bare bixbyite In2O3(111), reaction InCl3(DME)* + 3 H* (on O) → In vacancy holding 3 H + InCl3(DME)(g) (DME = 1,2-dimethoxyethane) at a top In atom (originally bonded to 5 O), 1.78 nm² cell by ωB97M-V//r2SCAN+rVV10 (remark: not checked against measurements; a state may be metastable; the last uptake includes an O atom's return to its site) -> ΔE_des of the etch product 3.15 eV
aminated (001) surface of monoclinic HfO₂ with bridging NH₂ and OH densities of 3.8 and 3.8 nm⁻², respectively, reaction aniline → NHPh* + H* (by N-H scission), 1.06 nm² surface unit cell, gas-phase pressure of 10 Pa by transition-state theory on optB88-vdW//r2SCAN+rVV10 (remark: r2SCAN+rVV10 missed its lab check on sticking probabilities; the product can fall back, so it assumes a further step that takes 1 s; the slab has a lower form; with estimated vibrations) -> log10(r_net / s⁻¹) per site at 150 °C, competing reactions neglected -7.9, log10(r_net / s⁻¹) per site at 250 °C, competing reactions neglected -9.1, log10(r_net / s⁻¹) per site at 350 °C, competing reactions neglected -9.8, log10(r_net / s⁻¹) per site at 450 °C, competing reactions neglected -10.3
gaseous Ga(NEt2)3, name: tris(diethylamido)gallium by ωB97M-V//ωB97X-D3(BJ) (remark: not checked against measurements) -> adiabatic ionization energy 6.91 eV, adiabatic electron affinity (EA_a) 0.01 eV, VDE (anion) 1.17 eV
pristine Ru(0001), HfI4 adsorbed on a full inhibitor layer of aniline (bound by aniline → C6H6N* + ½ H2; 1.9 per nm²), less one molecule per cell,, 1.57 nm² supercell by rev-vdW-DF2//r2SCAN+rVV10 (remark: not checked against measurements) -> molecular E_ads, negative for exothermic adsorption -4.62 eV
the second transition state in the aqueous cleavage of the Hf-O bond of Hf(OH)3-OHf(OH)3 (a cluster model of HfO2) by Cl⁻, 3 further explicit waters, etchant at 1 mol/L, a path on which the metal first binds the new group; at this point: Hf-O breaks by B3LYP-D4/C-PCM -> hafnium–oxygen separation along the bond to the leaving group 3.177 Å, magnitude of the imaginary frequency ν‡ 81 cm⁻¹
CH₃NC(CH₃)NCH₂ adsorbed on Al₃Sc(111) exposing both Al and Sc atoms by r2SCAN+rVV10//rev-vdW-DF2 (remark: the same calculation in rev-vdW-DF2 missed its lab check on binding energies) -> harmonic-oscillator adsorption free energy at 10 Pa, 200 °C -1.86 eV, harmonic-oscillator adsorption free energy at 10 Pa, 300 °C -1.57 eV, harmonic-oscillator adsorption free energy at 10 Pa, 400 °C -1.27 eV
adsorbed layer of Ti atoms on Al-terminated Al₃Ti(110), surface cell area 1.4 nm² by rev-vdW-DF2 (remark: not checked against measurements) -> average formation energy per adsorbate at a coverage of 0.7 nm⁻², relative to bulk Ti 0.80 eV
reduced-density amorphous InGaZnO₄ (ρ = 5.24 g cm⁻³), Ga atom (bonded to 4 O; 3.50 Å from the defect) at an O vacancy holding one H (charge -1; as H on metal; the missing O was bonded to 2 In and 1 Ga; nearest metals In at 1.6 Å, In at 2.0 Å, In at 2.9 Å, In at 3.5 Å and Ga at 3.5 Å) by DFT (r2SCAN) (remark: not checked against measurements; a learned potential made the glass; metals trap two of the electrons, and in HSE06 such forms are almost never as stable as charge +1; without the cell's charged background, about 0.2 eV higher per unit of positive charge; with the core hole its sign may differ) -> initial-state Ga 1s binding energy relative to the average for gallium in the defect-free film 0.12 eV, initial-state gallium 1s core-electron binding energy minus that of the same atom without the defect -0.23 eV
(102) platinum silicide surface (Pnma), outer planes as cut: Si/Pt/Si2/Pt at depths of 0.0/0.1/0.4/0.7 Å, axes: 5.7 × 3.6 × 6.0 Å by RPBE//rev-vdW-DF2 (remark: not checked against measurements) -> WF 4.68 eV [expt.: PtSi (Pnma): work function = 5.4 eV (approximate mid-value of reported values)]
methylated amorphous SiO2 (a model of SiOCH), with 2.8 Si-CH3 and 1.4 OH per nm², carrying the product of O-H* + Ru(PhEt)(Et-chd) → O-Ru(PhEt)(Et-chd·H)*, reaction Ru(PhEt)(Et-chd·H)* + H2 → RuH(PhEt)(Et-chd·H)* + H* (with that H on an atom that held the fragment), 1.45 nm² surface unit cell, gas-phase pressure of 10 Pa by transition-state theory on rev-vdW-DF2//r2SCAN+rVV10 (remark: not checked against measurements; a lower path may exist; one patch of a glass that a learned potential made; the slab may have a lower form) -> log10[k(250 °C)/s⁻¹] for the adsorbed precursor state reacting -1.4
the aqueous cleavage of the Si-N bond of Si(NHSiH3)2(OH)-NHSiH3 (a cluster model of silicon nitride) by water (helped by NH3), 3 further explicit waters, etchant at 1 mol/L, associative path by ωB97M-V/SMD//B3LYP-D4 (remark: this method missed its lab check) -> ΔE(IM3, adduct) relative to separated reactants -41.9 kJ mol⁻¹, ΔE_elec of TS4 (Si–N cleavage) vs. separated reactants -37.1 kJ mol⁻¹, electronic energy of the product complex relative to the isolated reactants -74.2 kJ mol⁻¹
amorphous HfO2 on amorphous InGaZnO4, In atom (bonded to 5 O at 2.08 to 2.18 Å; 2.6 Å from the defect's centre; 4.5 Å into the amorphous InGaZnO4 from the interface) at an O vacancy (charge 0; 5.2 Å into the amorphous InGaZnO4 from the interface) in a stack by hybrid DFT (HSE06) (remark: one small model of the interface) -> ground-state In partial charge from intrinsic atomic orbitals 1.15 e
α-alumina (R3̄c), substitutional ruthenium on the aluminum site, spin magnetic moments of 1 and 2 μB in charge states -2 and -3, respectively, metastable in charge state -2 by DFT (r2SCAN) (remark: one charge is never the lowest (negative U)) -> mass-weighted lattice relaxation ΔQ between the -2 and -3 charge states 3.82 amu^½ Å, max. atomic displacement, -2/-3 0.31 Å
first transition state in the aqueous cleavage of the Si-O bond of Si(OH)3-OH by HF, no further explicit waters, etchant at 1 mol/L, associative path; at this point: Si-F forms and H transfer by B3LYP-D4/C-PCM -> silicon–oxygen separation along the bond to the leaving group 1.757 Å, magnitude of the imaginary frequency ν‡ 339 cm⁻¹, forming Si–F bond distance 2.242 Å, angle between the forming bond and the leaving-group bond 68 degrees
thermal ALD of Ni2Si on Ni-terminated δ-Ni2Si(100) (axes b < a < c) from Ni(iPr-dad)2, then SiHCl3, then H2, doses: 10 Pa for 2 s then 100 Pa for 10 s then 100 Pa for 10 s, with 5 s purges, iPr-dad: 1,4-diisopropyl-1,4-diazabutadiene by a mean-field microkinetic model on r2SCAN+rVV10//rev-vdW-DF2 (worse than guessing on published processes) (remark: this model missed its lab check; growth from the precursor alone may be false; the model has no sink for the precursor's carbon, so any that stays limits growth; no sign that the precursor is stable; some by-products' volatility is assumed; a dose's limit may be the assumed depth at some temperatures; near this end, growth that counts as self-limited may still rise with the dose) -> T_max of the ALD window (temperature scan from 50 to 400 °C) 400 °C
gas-phase reaction LaCp2(OtBu) → LaCp2 + OtBu by PBE0-D3(BJ) -> d(La-O) to the leaving ligand in the reactant 2.127 Å, total Wiberg-Mayer bond order to the leaving ligand 1.07, relaxed stretching force constant of the bond being broken 243 N/m, net Bader charge on the leaving group in the reactant -0.70 e, De (frozen fragment geometries) 477 kJ mol⁻¹
the Σ3 (111)[1-10] symmetric tilt grain boundary in diamond-cubic Si by DFT (r2SCAN) -> r_min(Si–Si) 2.36 Å
aqueous conversion of [Fe(C2H3O2)(H2O)5]²⁺ (octahedral, sextet, ligand bound by 1 carboxyl O) to [Fe(C2H4O2)(OH)(H2O)4]²⁺ (octahedral, sextet, ligand bound by 1 carboxyl O, protonated at carboxyl O), balanced by liquid water; ligand, in any protonation state: acetate by ωB97M-V/SMD//B3LYP-D4 with no outer waters (remark: not checked against measurements) -> standard free energy change ΔG° at 25 °C 0.2 kJ mol⁻¹
bare W(110), inhibitor layer of methanesulfonic acid (bound by MeSO3H → CH3SO3* + ½ H2), 1.48 nm² cell, 0.7 molecules per nm² by r2SCAN+rVV10 -> workfunction 3.95 eV
N on O's site in amorphous In-Ga oxide (In:Ga = 1:2), at an O site originally bonded to Ga at 1.89 Å, Ga at 2.10 Å, In at 2.21 Å, In at 2.24 Å by DD-PBE0 (remark: a learned potential made the glass; not checked against measurements, and a related check on crystals missed; one site in one model) -> V_O filling energy per ½N₂ (charge 0 vacant, -1 occupied, εF at the CBM, negative if energy is released) -0.68 eV, V_O filling energy per ½N₂ (charge +2 vacant, -1 occupied, εF at the CBM, negative if energy is released) -1.21 eV
amorphous oxide of In and Ga in the atomic ratio 1:5, O atom (bonded to 1 In and 2 Ga; 2.27 Å from the defect) at interstitial H (charge +1; as a hydroxyl; nearest metals Ga at 2.5 Å, Ga at 2.5 Å, Ga at 2.7 Å, Ga at 2.8 Å and Ga at 3.1 Å) by HSE06 on r2SCAN geometries (remark: such values missed their lab check; a learned potential made the glass) -> ¹⁷O quadrupole coupling C_Q (eQV_zz/h) 5.04 MHz
reaction Rh(cod)Cp(g) + 13 (CH3)2NNH2(g) → Rh(s) + 13 CH3NCH2(g) + 13 HCN(g) + 43/2 H2(g), cod: 1,5-cyclooctadiene by CCSD(T) with measured sublimation enthalpies -> change in enthalpy on reaction, ΔH, at 298 K 15.25 eV
gas-phase reaction Hf(NMe2)3(OtBu) → Hf(NMe2)3(OH) + Me2C=CH2 by ωB97M(2)//PBE0-D3(BJ) (remark: not checked against measurements) -> reaction enthalpy at 298 K 78.2 kJ mol⁻¹
porous organosilicate glass (SiCOH) with two methyl groups to three Si (modelled as Si27C18O45H54), one He atom, at one cell's lowest site, centred 2.72 Å from the nearest atom of the undisturbed glass, closest contact He to H 2.75 Å by rev-vdW-DF2 on r2SCAN+rVV10 geometries (remark: not checked against measurements; the glass is a bond-switching model) -> ΔE_sol (free gas → dissolved state, negative if exothermic) -0.04 eV